{"formula": "FrZnAs", "sg": "P-6m2", "xc": "PET-MAD-S 1.6 (machine-learned potential)", "bulk modulus [GPa]": 35}
{"formula": "Mg2YAg", "sg": "F-43m", "xc": "PET-OMAD-S (machine-learned potential)", "bulk modulus [GPa]": 52}
{"formula": "RbAlAsH", "sg": "R3m", "xc": "PET-MAD-S 1.6+D3(BJ) (machine-learned potential)", "bulk modulus [GPa]": 37}
{"formula": "InGaP2", "sg": "P3m1", "case": "1 + 1 superlattice", "xc": "r2SCAN", "bulk modulus [GPa]": 75}
{"formula": "Zr2PtCo3Si2Ge2", "sg": "Pm", "case": "2 + 2 superlattice", "xc": "MACE-MPA-0 (machine-learned potential)", "bulk modulus [GPa]": 178}
{"formula": "InGaAs2", "sg": "P3m1", "case": "1 + 1 superlattice", "xc": "PBEsol", "bulk modulus [GPa]": 60}
{"formula": "Zr8Rh2FeNi", "sg": "P422", "case": "1 + 1 superlattice", "xc": "PET-OMat-S (machine-learned potential)", "bulk modulus [GPa]": 113}
{"formula": "IrFe2Co2Ni", "sg": "P21", "case": "2 + 2 superlattice", "xc": "PET-OMat-S (machine-learned potential)", "bulk modulus [GPa]": 136}
{"formula": "Hf2Zr2C", "sg": "P4/mmm", "case": "1 + 1 superlattice", "xc": "PET-OMAD-S (machine-learned potential)", "bulk modulus [GPa]": 128}
{"formula": "Sr3CaCuAgSb2", "sg": "Pm", "case": "2 + 2 superlattice", "xc": "MACE-MPA-0 (machine-learned potential)", "bulk modulus [GPa]": 31}
{"formula": "LaScZr2P4", "sg": "P21/m", "case": "2 + 2 superlattice", "xc": "PET-OMat-S (machine-learned potential)", "bulk modulus [GPa]": 103}
{"formula": "La2AuZnSiGe", "sg": "P3m1", "case": "2 + 2 superlattice", "xc": "PET-MAD-S 1.6 (machine-learned potential)", "bulk modulus [GPa]": 73}